Computed values

monoclinic gallium sesquioxide, (Li_i + Be_Ga) complex, Cs-symmetric center with net charge 0 at a 4-coordinated gallium position; PBEsol at r2SCAN's lattice; average distance between the defect Be atom and 3 neighboring O atoms: 1.572 Å; shortest Li–O bond length at the defect: 1.780 Å